Calculated properties

Rb2PdGeO4 [#2] / DFT-r2SCAN / heat of formation -1.46 eV/atom
ZrGe8Si3Se24 [#1] / r2SCAN+rVV10 / heat of formation -0.42 eV/atom
Cs4NaGeWO3F9 [#160] / DFT-r2SCAN / heat of formation -2.86 eV/atom
AlB2-type TiB2 / revTPSS / heat of formation -1.15 eV/atom; vs experiment: formation enthalpy = -70 kcal/mol (298 K)
Na4Bi2S [I4/mmm] / r2SCAN+rVV10 / heat of formation -0.72 eV/atom
La3BiTe3 [#198] / r2SCAN+rVV10 / heat of formation -1.74 eV/atom
SbO(AsO4) [Pnma] / r2SCAN+rVV10 / heat of formation -1.42 eV/atom
SbTe5 [#20] / r2SCAN+D4 / heat of formation -0.01 eV/atom
Cs2MgP2S6 [#14] / r2SCAN+rVV10 / heat of formation -1.10 eV/atom
CaNb2Ir2 [#139] / DFT-r2SCAN / heat of formation -0.55 eV/atom
Ca2Lu2Si2O9 [#14] / DFT-r2SCAN / heat of formation -3.48 eV/atom
Be31InPTe31 [#1] / DFT-r2SCAN / heat of formation -0.45 eV/atom
Pd6Ga2B [#225] / DFT-PBEsol / heat of formation -0.48 eV/atom
Li2Pd2In [#166] / r2SCAN+rVV10 / heat of formation -0.49 eV/atom
RbSc3Zr4B12O2 [P-6m2] / DFT-r2SCAN / heat of formation -1.27 eV/atom
SnV2Br6 [#2] / r2SCAN+rVV10 / heat of formation -1.05 eV/atom
La11Se12S4 [#81] / DFT-PBEsol / heat of formation -2.09 eV/atom
DyScS3 [#62] / r2SCAN+rVV10 / heat of formation -2.33 eV/atom
Mg3Pd [#194] / DFT-r2SCAN / heat of formation -0.39 eV/atom
magnesite (MgCO3) [#167] / r2SCAN+rVV10 / heat of formation -2.26 eV/atom; vs experiment: formation enthalpy = -266 kcal/mol, or -2.31 eV/atom (298 K)
AgMg8Cd7Te16 [#6] / DFT-r2SCAN / heat of formation -0.76 eV/atom
Na2InGaSe4 [#10] / DFT-r2SCAN / heat of formation -0.98 eV/atom
Sc2Hf4TiTaN10 [#8] / DFT-r2SCAN / heat of formation -1.84 eV/atom
LaSbTe [#129] / DFT (LDA) / heat of formation -1.30 eV/atom